Computed values

HSE06 with spin–orbit coupling gives In0.1875Al0.6875Ga0.125N/GaN on a (0001) GaN substrate a conduction-band edge of GaN above that of In0.1875Al0.6875Ga0.125N of -0.245 eV, a calculated E_g(In0.1875Al0.6875Ga0.125N) of 3.78 eV and a calculated E_g(GaN) of 3.22 eV.
r2SCAN predicts that the TiGe2/CdZnTe2(001) interface has an energy per unit interface area of 0.907 J m-2.
r2SCAN+rVV10 gives a hexagonal Hf3Al3C5(0001)/cubic TiN(100) junction, fit 2 a W_sep of 2.16 J m-2, a minimum distance across the interface d_min of 1.93 Å and a work function of Hf3Al3C5 minus that of TiN of -0.00241 eV.
r2SCAN+rVV10 gives a tetragonal AgLaOS(001)/monoclinic In2Ge2O7(110) junction a W_sep of 0.994 J m-2, a minimum distance across the interface d_min of 2.30 Å and a dipole potential step across the interface of -1.00 eV.
r2SCAN+rVV10 with HSE06 band edges gives the cubic Lu2Ti2O7(100)/tetragonal Zr3GeO8(001) heterointerface a valence-band edge of Lu2Ti2O7 above that of Zr3GeO8 of -0.486 eV and a conduction-band edge of Lu2Ti2O7 above that of Zr3GeO8 of -1.93 eV.
r2SCAN+rVV10 gives a hexagonal Zn(0001)/trigonal SrSb2O6(11-20) junction a minimum distance across the interface d_min of 1.92 Å and a dipole potential step across the interface of -0.497 eV.
r2SCAN+rVV10 with HSE06 band edges predicts that Pm-3m Na3OCl(100) on Pm-3m SrZrO3(100) has a valence-band edge of Na3OCl above that of SrZrO3 of -0.230 eV and a conduction-band edge of Na3OCl above that of SrZrO3 of -1.42 eV.
r2SCAN+rVV10 with HSE06 band edges gives a cubic Al(111) contact on cubic CdSe(110) (remark: this method failed a lab check: a barrier's change between two metals on one substrate) a Schottky barrier to the conduction band of -0.145 eV and a Schottky barrier to the valence band of 1.53 eV. In the lab, Al on CdSe shows a Schottky barrier for electrons of 0.36 eV (n-type).
r2SCAN+rVV10 gives a tetragonal Sn(101)/cubic YB12(110) junction a W_sep of 1.82 J m-2, a minimum distance across the interface d_min of 2.34 Å and a work function of Sn minus that of YB12 of 0.690 eV.
r2SCAN+rVV10 predicts that a cubic LaBi(100)/orthorhombic Si2CN4(100) junction (remark: this method failed a lab check: work of separation) has a W_sep of 1.00 J m-2.
r2SCAN+rVV10 with HSE06 band edges gives the TiO2(110) (P42/mnm)/cubic Li3Sb(110) heterointerface a valence-band edge of TiO2 above that of Li3Sb of -3.09 eV and a conduction-band edge of TiO2 above that of Li3Sb of -0.740 eV.
r2SCAN+rVV10 predicts that a tetragonal MoSi2(101)/hexagonal YCo5(11-21) junction has a W_sep of 3.92 J m-2, a minimum distance across the interface d_min of 2.24 Å and a work function of MoSi2 minus that of YCo5 of 1.05 eV.
r2SCAN+rVV10 with HSE06 band edges predicts that the trigonal HfS2(0001)/rhombohedral GaGeTe(0001) heterointerface has a valence-band edge of HfS2 above that of GaGeTe of -1.35 eV and a conduction-band edge of HfS2 above that of GaGeTe of -0.308 eV.
r2SCAN+rVV10 predicts that P3121 GaPO4(10-12) on I4/mmm Sr4As2O(001) has a W_sep of 1.86 J m-2, a minimum distance across the interface d_min of 2.35 Å and a dipole potential step across the interface of 3.03 eV.
r2SCAN+rVV10 gives a rhombohedral Ni3Se2(10-11)/cubic Gd2O3(110) junction (remark: this method failed a lab check: work of separation) a W_sep of 0.858 J m-2.
r2SCAN+rVV10 with HSE06 band edges predicts that a cubic TbMg(110) contact on orthorhombic CsPbBr3(010), fit 2 (remark: this method failed a lab check: a barrier's change between two metals on one substrate; 4f levels left out) has a Schottky barrier to the valence band of 1.23 eV.
r2SCAN+rVV10 with HSE06 band edges predicts that a cubic LaPd3(100) contact on cubic CdSe(110), fit 2 (remark: this method failed a lab check: a barrier's change between two metals on one substrate) has a Schottky barrier to the conduction band of -0.00672 eV and a Schottky barrier to the valence band of 1.40 eV.
r2SCAN+rVV10 predicts that R32 Ni3S2(10-11) on Pm-3m SrTiO3(100) (remark: this method failed a lab check: work of separation) has a W_sep of 1.11 J m-2.
r2SCAN+rVV10 with HSE06 band edges predicts that the cubic MgSc2S4(110)/cubic GaSb(110) heterointerface has a valence-band edge of MgSc2S4 above that of GaSb of -2.53 eV and a conduction-band edge of MgSc2S4 above that of GaSb of -0.537 eV.
r2SCAN gives Al2O3 with a Pt3Al metal gate (remark: a learned potential made the glass; this method failed a lab check: effective work function on HfO₂) a WF_eff of 5.00 eV.
a dielectric-dependent hybrid with spin–orbit coupling gives K0.5Na0.5TaO3/LaSc0.25Lu0.75O3 on BiScO3(001) a valence-band edge of K0.5Na0.5TaO3 above that of LaSc0.25Lu0.75O3 of -0.474 eV, a calculated E_g(K0.5Na0.5TaO3) of 3.78 eV and a calculated E_g(LaSc0.25Lu0.75O3) of 6.31 eV.
r2SCAN+rVV10 gives a cubic Al(111)/trigonal CdAs2O6(10-12) junction (remark: this method failed a lab check: work of separation) a W_sep of 2.46 J m-2.
r2SCAN+rVV10 gives Cmc21 Cs2Se3(110) on F-43m GaAs(111)B, fit 2 a W_sep of 0.740 J m-2, a minimum distance across the interface d_min of 2.35 Å and a dipole potential step across the interface of -1.43 eV.
r2SCAN+rVV10 gives a tetragonal Cr5B3(112)/orthorhombic CuTe(001) junction a W_sep of 2.35 J m-2, a minimum distance across the interface d_min of 2.41 Å and a work function of Cr5B3 minus that of CuTe of 0.214 eV.
r2SCAN+rVV10 predicts that 1L-SnSe2 contacted by Au(100) has a work of separation without relaxation of 0.985 J m-2, an interfacial separation d_int of 2.33 Å, a contact work function of 5.15 eV and a vacuum level with the sheet relative to that without it of -0.115 eV.
r2SCAN gives B3 zinc oxide an ε_elec from r2SCAN of 4.49. As measured, ZnO (P63mc) has an electronic permittivity of 3.72.
r2SCAN+rVV10 with HSE06 band edges predicts that a HfS2/Cu2WS4 heterobilayer (remark: this method failed a lab check: barrier for holes) has a valence-band edge of Cu2WS4 above that of HfS2 of 0.503 eV.
r2SCAN+rVV10 with HSE06 band edges gives the orthorhombic Au2O3(010)/orthorhombic InGaN2(100) [wurtzite (11-20)] heterointerface a valence-band edge of Au2O3 above that of InGaN2 of -0.260 eV and a conduction-band edge of Au2O3 above that of InGaN2 of 0.646 eV.
r2SCAN+rVV10 predicts that a cubic Ag(111)/rhombohedral Ba3P2O8(0001) junction (remark: this method failed a lab check: work of separation) has a W_sep of 0.430 J m-2.
r2SCAN+rVV10 with HSE06 band edges predicts that Co(0001) on TiO2-ended BaTiO3(001) (cubic perovskite structure) has a Schottky barrier to the conduction band of 0.176 eV.
r2SCAN+rVV10 gives Ir(001) on a HfO2(210) (polar orthorhombic hafnia structure) substrate (remark: this method failed a lab check: a work of adhesion's change between two substrates) a W_sep of 2.05 J m-2, an effective work of adhesion min(W_sep, 2γ_metal) of 2.05 J m-2 and a wetting angle θ of 115 deg.
r2SCAN+rVV10 gives an orthorhombic AlGaN2(100) [wurtzite (11-20)]/monoclinic TiS3(001) junction a W_sep of 0.426 J m-2, a minimum distance across the interface d_min of 2.68 Å and a dipole potential step across the interface of 0.487 eV.